First-principles data

Compound & Space group & Case & experiment & Theory & Remark & Result \\
\hline
AgInGeTe2S2 & C2 & - & - & DFT-PBEsol & doubtful & mean electronic relative permittivity 9.918; long-wavelength refractive index (mean over directions) 3.149 \\
orthorhombic MgCd2Se2Te & Imm2 & - & - & DFT-r2SCAN & - & mean electronic relative permittivity 5.896; long-wavelength refractive index (mean over directions) 2.428 \\
Al4As3Sb & P3m1 & - & - & DFT-PBEsol & doubtful & mean electronic relative permittivity 10.22; mean lattice thermal conductivity at 300 K 28.63 W/(m K); lattice thermal conductivity across the c axis at 300 K 33.24 W/(m K); lattice thermal conductivity along the c axis at 300 K 19.41 W/(m K); mean lattice thermal conductivity at 300 K with a single isotope of each element 28.85 W/(m K); long-wavelength refractive index (mean over directions) 3.197 \\
rhombohedral Cd4MgS4Se & R3m & - & - & DFT-PBEsol & doubtful & mean electronic relative permittivity 6.159; long-wavelength refractive index (mean over directions) 2.482 \\
Al2CO & P-4m2 & - & Al2CO (hexagonal, P63mc): refractive index 2.11 (at 589 nm, in the basal plane) & DFT-PBEsol & doubtful & mean electronic relative permittivity 5.688; mean lattice thermal conductivity at 300 K 54.89 W/(m K); lattice thermal conductivity across the c axis at 300 K 61.93 W/(m K); lattice thermal conductivity along the c axis at 300 K 40.81 W/(m K); mean lattice thermal conductivity at 300 K with a single isotope of each element 55.00 W/(m K); long-wavelength refractive index (mean over directions) 2.385 \\
orthorhombic RbO2Cl & Cmcm & (001) plane strained biaxially by +1% & - & DFT-PBEsol & - & mean electronic relative permittivity 2.565; long-wavelength refractive index (mean over directions) 1.601 \\
triclinic BaGe2O5 & P-1 & - & - & DFT-PBEsol & - & mean electronic relative permittivity 4.289; long-wavelength refractive index (mean over directions) 2.071 \\
rhombohedral CsBaSrO6I & R3 & - & - & DFT-PBEsol & - & mean electronic relative permittivity 3.383; long-wavelength refractive index (mean over directions) 1.839; birefringence (extraordinary less ordinary index) -0.070 \\
tetragonal Al5P2AsSb2 & I-4m2 & - & - & DFT-PBEsol & doubtful & mean electronic relative permittivity 10.17; long-wavelength refractive index (mean over directions) 3.189 \\
monoclinic Mg2Sn2Se3Te & Cm & (100) plane strained biaxially by -1% & - & DFT-r2SCAN & doubtful & mean electronic relative permittivity 14.50; long-wavelength refractive index (mean over directions) 3.808 \\
monoclinic Mg3HfTi2N6 & C2/m & - & - & r²SCAN+D3(BJ)-ATM & - & mean electronic relative permittivity 9.110; long-wavelength refractive index (mean over directions) 3.018 \\
monoclinic Ga2SeTeS & Cc & - & - & DFT-PBEsol & doubtful & mean electronic relative permittivity 8.826; long-wavelength refractive index (mean over directions) 2.971 \\